Simulation summary

| Formula | Space group | Case | experiment | Method | Remark | Result |
|---|---|---|---|---|---|---|
| ordered Mg0.4Zn0.6Se0.8Te0.2 | No. 160 | - | - | HSE06 | - | volume 26 Å³/atom |
| Pb2MnTeO6 | No. 225 | - | - | HSE06 | not the ground state | volume 13 Å³/atom |
| ordered Ba0.5Sr0.5ZnGe | No. 164 | - | - | PBEsol | - | elastic constant C33 63.03 GPa; elastic constant C44 33.35 GPa; Drude plasma energy (mean over directions) 2.099 eV; Drude plasma energy (in the basal plane) 2.465 eV; resistivity times mean free path, ρλ (mean over directions) 51.79 10⁻¹⁶ Ω m²; resistivity times mean free path, ρλ (in the basal plane) 39.11 10⁻¹⁶ Ω m² |
| Sc2ZnIn | P4/mmm | - | - | LDA (VWN) | - | density of states within about 0.4 eV of the Fermi level 0.721 states/eV per atom |
| Ca3SeC3 | No. 187 | under uniaxial strain of -1.5% in the [0001] direction | - | r²SCAN | - | energy relative to the unstrained cell 1.769 meV/atom; uniaxial stress, positive in tension -1.993 GPa |
| Sr2CaBN3 | No. 123 | - | - | RPA@r²SCAN | - | formation energy -1.1 eV/atom |
| Hf3WO8 | No. 71 | - | - | HSE06 | - | volume 12 Å³/atom |
| In3Zn2Sn | P4/mmm | - | - | SOGGA | without LO-TO splitting | highest zone-center phonon frequency 131 cm-1 |
| ordered AlSi0.75Ge0.25P | No. 8 | - | - | DSH+SOC | - | theoretical band gap 1.6 eV |
| LaCo4Al3 | R-3m | - | - | PBEsol | - | elastic constant C33 156.2 GPa; elastic constant C44 12.01 GPa; Poisson's ratio (Hill average) 0.374 |
| CrCu4In | F-43m | - | - | PET-OMat-S (machine-learned potential) | - | formation energy 0.1 eV/atom |
| BaHSCl | No. 186 | - | - | r²SCAN | - | theoretical band gap 4.0 eV |
| ordered Hf0.75Zr0.25Ta0.5Nb0.5Ge | No. 5 | - | - | HSE06 | - | theoretical band gap 0.0 eV |
| Zn2TiSe2S2 | No. 42 | - | - | HISS | - | volume 23 Å³/atom |
| Mg2Y6Ga3Si | No. 107 | -1.6% (001) biaxial strain | - | HSE06 | - | volume 24 Å³/atom |
| VZr3Ti2N6 | No. 164 | - | - | r²SCAN | - | volume 11 Å³/atom |
| ordered Sn0.25Si0.375Ge0.375 | No. 6 | - | - | r²SCAN | - | lattice constant a 6.763 Å; lattice constant b 4.080 Å; lattice constant c 7.081 Å; density 4.586 g/cm³; mean distance to the nearest neighbour 2.447 Å; β of the conventional cell 90.01 ° |
| TaRu2Al | No. 119 | - | - | r²SCAN+rVV10 | - | density of states within about 0.2 eV of the Fermi level 0.512 states/eV per atom; mean Fermi velocity 4.400 10⁵ m/s |
| TiPtZnIn | No. 216 | - | - | optB88-vdW | - | formation energy -0.4 eV/atom |
| CaMg | No. 65 | - | - | MEAM (force field) | doubtful: the cell and its end members may not have kept one structure | energy of mixing from Mg and Ca in the P63/mmc structure -80.89 meV/atom |
| ordered Hg0.5Zn0.5Se0.75Te0.25 | No. 5 | - | - | r²SCAN | - | formation energy -0.5 eV/atom |
| Pb3Hg2Se3Te2 | No. 8 | - | - | WC | doubtful: it includes the strain energy of another functional's geometry | formation energy -0.3 eV/atom |
| Pd3Ir3GeSi2 | No. 174 | - | - | PBEsol | - | elastic constant C33 261.3 GPa; elastic constant C44 86.83 GPa; Poisson's ratio (Hill average) 0.376; longitudinal speed of sound in a polycrystal 4.869 km/s; transverse speed of sound in a polycrystal 2.173 km/s; elastic Debye temperature 301.4 K |
| BaAl2O4 | No. 5 | under uniaxial strain of -1.2% in the [001] direction | unstrained BaAl2O4 (P63): refractive index 1.683 (at 589 nm) | PBEsol | - | lowest optical phonon at the zone centre (negative if imaginary) 36.99 cm⁻¹; mean electronic relative permittivity 3.070; long-wavelength refractive index (mean over directions) 1.752 |